Computed values

## Zr$_{5}$ScNbRh$_{5}$ (P1), close pair
r2SCAN+SOC results
remark: doubtful: it includes the strain energy of another functional's geometry
pair binding energy (negative = bound): -0.119 eV

## SrTaNO$_{2}$ (P4mm)
DD-RSH-CAM results
theoretical largest gap near E$_{F}$: 3.242 eV
theoretical E$_{gap}$ (HOMO-LUMO): 3.242 eV
observed: SrTaNO2 (I4/mcm): optical gap 2.1 eV (powder, diffuse reflectance onset)

## BaCaAg$_{2}$Zn$_{2}$ (C2/m), Mg$_\text{Ca}$ center, 1 in 4
PBEsol results
ΔE$_{sub}$: 0.35 eV

## SrMg$_{2}$PtIn (I4mm), (100) facet, 6.6 Å film
SOGGA results
density of states N(E) averaged over approximately E$_{F}$ ± 0.2 eV: 0.592 states/eV per atom

## CdSbO$_{2}$Cl (P2$_{1}$/m), (110) facet, 6.6 Å film
SG4 results
remark: doubtful: it includes the strain energy of another functional's geometry
surface energy per unit area: 0.36 J m-2

## CsRb$_{3}$Sc$_{4}$S$_{8}$ (R3m)
r2SCAN+rVV10 results
energy of mixing ΔE$_{mix}$ (reference states: CsScS$_{2}$ and RbScS$_{2}$, both in space group R3m): 4.458 meV atom⁻¹

## Zn$_{5}$STe$_{4}$ (Imm2), (100) facet, 6.3 Å film
PBEsol results
theoretical minimum direct band gap: 1.768 eV

## GaAl3PSb3 (R3m), neutral P-on-Al antisite (site 2 of 3), 32-atom cell, from the pure elements
PBEsol results
formation energy: 1.58 eV

## Hf$_{2}$GeSb (R3m)
TM results
density of states N(E) averaged over approximately E$_{F}$ ± 0.4 eV: 0.505 states/eV per atom

## GaAl$_{3}$P$_{4}$ (Pmm2), Al$_\text{Ga}^{0}$ center, under -0.75% of biaxial strain in the (100) plane ({110} on the underlying cubic axes), 32-atom cell
PBEsol+D3(BJ) results
absorption edge at α = 10 μm⁻¹: 3.188 eV
optical reflectivity at a wavelength of 589 nm: 29.73 %
n(589 nm): 3.398
imaginary refractive index (589 nm): 0.007
n(193 nm): 0.953
imaginary refractive index (193 nm): 2.656

## Sc$_{4}$Zn (I4/mmm), (101) facet, 9.6 Å film
GAM results
remark: doubtful: it includes the strain energy of another functional's geometry
surface energy per unit area: 1.66 J m-2

## AmP (Fm$\bar{3}$m), (001) facet, 16.8 Å film
LDA results
surface energy per unit area: 1.04 J m-2

## LuNi (Pnma), (010) surface, 6.0 Å film
r2SCAN+rVV10 results
density of states N(E) averaged over approximately E$_{F}$ ± 0.2 eV: 0.537 states/eV per atom

## AgRhF$_{5}$ (C2/c), V$_\text{F}^{0}$ center (site 3 of 3), 28-atom cell
r2SCAN results
avg. 1NN radial relaxation around the defect (+ outward, − inward): -0.085 angstrom
maximum atomic displacement in the host lattice: 1.109 angstrom

## AuAs2F12 (P-1), Se substituting for F (site 5 of 6), 1 in 24
SevenNet-0 (machine-learned potential) results
remark: doubtful: it includes the strain energy of another functional's geometry
ΔE$_{sub}$: 2.00 eV

## InVO4 (Cmcm), Al substituting for V, 1 in 6
PBEsol results
total magnetic moment per cell: 2 Bohr magnetons
largest atomic spin magnetic moment: 0.592 Bohr magnetons

## Fr3IrF6 (Fm-3m), (110) surface, 6.8 Å film
HSE06 results
remark: doubtful: the cells may differ in a second way, such as a distortion that only some of them made, so their differences needn't come from the stated change
theoretical E$_{gap}$: 2.85 eV

## Ba$_{2}$AuSi (R3m), V$_\text{Au}^{0}$ center, 28-atom cell
HSEsol results
density of states N(E) averaged over approximately E$_{F}$ ± 0.4 eV: 0.562 states/eV per atom

## pyrite-type PdN$_{2}$ (Pa$\bar{3}$), Cd$_\text{Pd}$ center, 25% Cd
r2SCAN results
unit-cell parameter a: 5.118 angstrom
mean dopant-site bond length (CN = 6): 2.305 angstrom

## HfCoAl$_{2}$, film, in (001) orientation,, about 13 Å thick (on the ordered crystal's own axes)
WC results
density of states N(E) averaged over approximately E$_{F}$ ± 0.2 eV: 0.447 states/eV per atom

## ScFe$_{4}$P$_{2}$ (P4$_{2}$/mnm), Ru$_\text{Fe}$ center, 1 in 16
HSE06 results
density of states N(E) averaged over approximately E$_{F}$ ± 0.4 eV: 0.279 states/eV per atom
spin polarization near the Fermi level: -36.75 %
total magnetic moment per cell: 41.52 Bohr magnetons
largest atomic spin magnetic moment: 3.058 Bohr magnetons

## Y5Te (P4/mmm), (110) surface, 5.4 Å film
LDA results
density of states N(E) averaged over approximately E$_{F}$ ± 0.2 eV: 1.538 states/eV per atom

## Ag$_{3}$PtF$_{7}$ (Cm), V$_\text{Ag}^{0}$ center (3-fold site), 33-atom cell
PBEsol results
avg. 1NN radial relaxation around the defect (+ outward, − inward): -0.044 angstrom
maximum atomic displacement in the host lattice: 0.230 angstrom

## Hf$_{2}$Ta$_{3}$VC$_{6}$ (C2/m), (100) facet, 4.7 Å film
PBEsol results
density of states N(E) averaged over approximately E$_{F}$ ± 0.2 eV: 0.662 states/eV per atom